DFT results

- hexagonal lanthanum oxysulphide, As substituting for S (As_S), under +3% of biaxial strain in the (0001) plane, 25% As: MS2 total magnetization of the cell 1 μB, maximum spin magnetic moment on a single atom 0.324 μB
- C15 Cr₂Zr, W substituting for Zr (W_Zr), 1 in 8: PBEsol (remark: doubtful: the average over energy may be far from the value at the Fermi level itself, and can even change the other way) N(E) within ~0.4 eV of E_F 0.791 states/eV per atom
- Ga₄PAs₂Sb (Pm), Se substituting for As (Se_As) (site 1 of 2), 1 in 8: r2SCAN+SOC (remark: doubtful: it includes the strain energy of another functional's geometry) ΔE_sub 0.25 eV
- Zr₂Y₃CaN₆ (C2/m), neutral N monovacancy (V_N) (next to 2 Ca, 3 Y and 1 Zr), 36-atom cell: r²SCAN N(E) within ~0.4 eV of E_F 0.196 states/eV per atom
- CuFrO₂ (Cmcm), (100) facet, 8.2 Å film: HSE06 nearest-neighbor distance averaged over all atoms 2.084 Å, slab thickness between the outermost nuclei 5.498 Å, minimum interatomic distance 1.812 Å
- titanium (R3̄m), (112̄0) facet, 7.2 Å film: MS1 (remark: doubtful: it includes the strain energy of another functional's geometry) γ_surf 2.02 J/m^2; vs experiment: Ti (phase not stated): mean surface energy 1.7 J/m² (high temperature, printed temperature unit doubtful)
- CdMg₂Se₃ (Cc), As substituting for Se (As_Se) (site 3 of 3), 16.7% As: optB88-vdW (remark: doubtful) total magnetization of the cell 0.366 μB, maximum spin magnetic moment on a single atom 0.101 μB
- SnLa₂O₅ (Pbam), P substituting for O (P_O) (next to 4 La), 1 in 20: HSE06 computed largest E_g near the Fermi energy 1.641 eV, computed energy gap between occupied and unoccupied states 1.641 eV, total magnetization of the cell 1 μB, maximum spin magnetic moment on a single atom 0.529 μB
- FeW3 (Fm-3m), (110) surface, 4.4 Å film: rVV10 total magnetic moment per atom 0.31 μ_B/atom
- cadmium(II) selenide (R3m), neutral Cd monovacancy (V_Cd) (site 3 of 3), 24-atom cell: r2SCAN-L (remark: doubtful: the moment doesn't fit the electron count, so bands are partly filled on this k-mesh) total magnetization of the cell 1.516 μB, maximum spin magnetic moment on a single atom 0.219 μB
- sodium lanthanum titanate (R3), neutral Ti-on-La antisite defect (Ti_La), 40-atom cell, from the pure elements: LDA (remark: doubtful: it includes the strain energy of another functional's geometry) E_f 3.57 eV
- Ni8N (Fm-3m), (111) surface, 4.1 Å film: r²SCAN γ_surf 2.15 J/m^2